Crystal	Case	Theory	Remark	Segregation energy from an interstitial site in bulk Mo (negative if bound) [eV]
H at the Σ17 (530)/[001] STGB of body-centered cubic Mo	lowest-energy interstitial site, one solute atom per 0.87 nm²	DFT-r2SCAN	this method missed its lab check	-0.81